{"compound": "amorphous InGaZnO4 with 6.9 OH/nm²", "system": "MoO2Cl2 adsorbed on a full inhibitor layer of aniline (bound by aniline + OH* → C6H6N* + H2O; 4.3 per nm²), less one molecule per cell,, supercell area of 1.16 nm²", "method": "transition-state theory on HSE06-D3(BJ)//r2SCAN+rVV10", "remark": "not checked against measurements; one patch of a glass that a learned potential made; the slab has a lower form; with estimated vibrations", "Arrhenius activation energy of molecular desorption at 400 °C [eV]": 1.08, "common logarithm of k_des in s⁻¹ for the molecularly adsorbed species leaving intact at 250 °C": 6.5, "common logarithm of k_des in s⁻¹ for the molecularly adsorbed species leaving intact at 400 °C": 8.9, "common logarithm of k_des in s⁻¹ for the molecularly adsorbed species leaving intact at 550 °C": 10.3}
{"compound": "isolated system of two neutral nickel atoms", "system": "pair potential normalized to the Coulomb repulsion of the bare nuclei, lowest electronic state obtained", "method": "scalar-relativistic r2SCAN", "remark": "not checked against measurements", "screening function at an interatomic distance of 0.6 Å": 0.0332, "screening function at an interatomic distance of 0.7 Å": 0.0220, "screening function at an interatomic distance of 0.8 Å": 0.0150, "screening function at an interatomic distance of 0.9 Å": 0.0101, "screening function at an interatomic distance of 1 Å": 0.00661, "screening function at an interatomic distance of 1.1 Å": 0.00427}
{"compound": "a-Si3N4 slab terminated by NH2 (4.3 nm⁻²) and NH (4.3 nm⁻²)", "system": "MoOF4 adsorbed on a full inhibitor layer of acetic acid (bound by AcOH + NH2* → C2H3O2* + NH3; 4.3 per nm²), 1.16 nm² supercell, gas pressure 10 Pa", "method": "transition-state theory on optB88-vdW//r2SCAN+rVV10", "remark": "not checked against measurements; one patch of a glass that a learned potential made; the slab has a lower form; with estimated vibrations", "log₁₀ of the equilibrium fractional surface coverage of the undissociated molecule at 400 °C, reactions excluded": -2.8}
{"compound": "the reaction cyclo[C(C(CH3)2)CH(O)CHC(CH2)CHCH]* + O* → cyclo[C(C(CH2)(CH3))CH(O)CHC(CH2)CHCH]* + OH* on Ru(0001)", "method": "optB88-vdW//rev-vdW-DF2", "remark": "the same calculation in rev-vdW-DF2 missed its lab check", "activation energy relative to the separately adsorbed reactants [eV]": 1.11}
{"compound": "gaseous VOF2", "system": "name: difluorooxovanadium", "method": "binary-encounter-Bethe (BEB) theory on Hartree-Fock orbitals with an ωB97M-V threshold", "remark": "not checked against measurements; its ionization threshold is unsure; Hartree-Fock's electronic state may differ from DFT's", "total ionisation cross section σ_ion for 100 eV electrons [Å²]": 5.81, "total ionisation cross section σ_ion for 200 eV electrons [Å²]": 5.46, "total ionisation cross section σ_ion for 500 eV electrons [Å²]": 3.68, "total ionisation cross section σ_ion for 1000 eV electrons [Å²]": 2.36}
{"compound": "the gas-phase dissociation CF3COOH → CF2C(O)OH + F", "system": "parent molecule: trifluoroacetic acid", "method": "CCSD(T)//ωB97X-D3(BJ)", "remark": "not checked against measurements", "bond dissociation energy (BDE) at 0 K [eV]": 5.11}
{"compound": "F adatom on a freestanding 1T-phase ZrSe2 monolayer", "method": "dielectric-dependent range-separated hybrid r2SCAN", "remark": "a shallow level, mostly set by the cell's size; depends on the cell's size; such values missed their lab check", "ε(0/-1) − Ev [eV]": 0.50, "Ec − ε(0/-1) [eV]": 1.32, "Fermi-level position of the 0/-1 charge-state transition, with the vacuum level as zero [eV]": -6.00}
{"compound": "a-InZnO (In:Zn = 2:1)", "system": "In atom (bonded to 5 O; 3.39 Å from the defect) at interstitial H (charge +1; as a hydroxyl; nearest metals Zn at 2.3 Å, In at 2.6 Å, In at 2.6 Å, Zn at 2.6 Å and In at 2.9 Å)", "method": "DFT-r2SCAN", "remark": "not checked against measurements; a learned potential made the glass; without the cell's charged background, about 0.2 eV higher per unit of positive charge; with the core hole its sign may differ", "In 1s binding energy shift without final-state effects, relative to the In average in the defect-free film [eV]": 0.15, "initial-state contribution to the In 1s binding energy shift, referenced to the same atom with no defect present [eV]": 0.12}
{"compound": "bare m-ZrO2(-111) surface", "system": "ligand transfer O* + Hacnac → O-H* + acnac* (acnac = 4-iminopent-2-en-2-olate), which hands acnac to a top Zr atom (originally bonded to 6 O), cell area 1.33 nm²", "method": "RPBE//r2SCAN+rVV10", "remark": "not checked against measurements", "ΔE_ads before reaction (negative if bound) [eV]": -0.34, "reaction energy relative to the separated reactants [eV]": -0.03, "reaction energy (from the separated reactants to the product, in the surface's lowest form found) [eV]": -0.40}
{"compound": "Y2Al", "space_group": "Pnma", "system": "r2SCAN-optimized geometry with lattice parameters b < a < c", "method": "DFT-HSE06", "areal ballistic conductance for transport normal to the (111) plane [×10¹⁵ S/m²]": 0.286}
{"compound": "gaseous WBr5", "system": "name: tungsten pentabromide", "method": "binary-encounter-Bethe (BEB) theory on Hartree-Fock orbitals with an ωB97M-V threshold", "remark": "not checked against measurements; its ionization threshold is unsure; Hartree-Fock's electronic state may differ from DFT's", "maximum total electron-impact ionization cross section [Å²]": 23.2, "electron energy E_max at peak ionization cross section [eV]": 64}
{"compound": "amorphous SiO2 with 4.1 OH groups/nm²", "system": "surface O atom (bonded to H and Si, and to Hf of the adsorbate; 0.4 Å below the adsorbate-free surface's top heavy atom) beside intact adsorbed HfF4, surface coverage 0.69 nm⁻²", "method": "r2SCAN ΔSCF on r2SCAN+rVV10 geometries", "remark": "its lab check passed, but had no case like this; one small patch, and a learned potential made the glass; the surface is metastable, as it has a lower form", "O 1s core ionization energy (relative to the vacuum level of the surface with no adsorbate, calibrated using one experimental peak) [eV]": 539.73, "O 1s core-level shift with respect to the substrate line [eV]": 1.52, "initial-state O 1s chemical shift referenced to the substrate signal [eV]": 1.03, "ΔBE_final(O 1s) vs. substrate peak [eV]": 0.49}
{"compound": "the gas-phase dissociative electron attachment e⁻ + FSO3H → OSFO2⁻ + H", "system": "parent molecule: fluorosulfonic acid", "method": "B2GP-PLYP-D3(BJ)//ωB97X-D3(BJ)", "remark": "not checked against measurements", "thermodynamic threshold energy at 0 K [eV]": -0.62}
{"compound": "Cl in place of one Si atom 5.1 Å below the Si-terminated C49-TiSi2(021) surface", "system": "axes a < c < b", "method": "rev-vdW-DF2", "remark": "this method missed its lab check on pure metals; the real surface would probably be partly covered by its own adatoms", "formation energy of substitutional Cl on the Si site relative to HCl(g) − 1/2 H2(g) and Si(s) [eV]": 2.50}
{"compound": "dissociative electron attachment to gas-phase MgI(NH2) yielding Mg(NH2)⁻ + I", "method": "B2GP-PLYP-D3(BJ)//ωB97X-D3(BJ)", "remark": "not checked against measurements", "thermodynamic threshold energy at 0 K [eV]": 2.53}
{"compound": "the gas-phase abstraction CuCl + CH3 → Cu + CH3Cl", "method": "ωB97M-V//ωB97X-D3(BJ)", "remark": "this method missed its lab check on transition metals' reaction enthalpies", "ΔrH(298 K) [kJ mol⁻¹]": 15.8, "molar Gibbs energy change on reaction at 100 °C and a pressure of 1 bar [kJ mol⁻¹]": 28.1, "molar Gibbs energy change on reaction at 200 °C and a pressure of 1 bar [kJ mol⁻¹]": 31.8, "molar Gibbs energy change on reaction at 300 °C and a pressure of 1 bar [kJ mol⁻¹]": 35.6, "molar Gibbs energy change on reaction at 400 °C and a pressure of 1 bar [kJ mol⁻¹]": 39.5}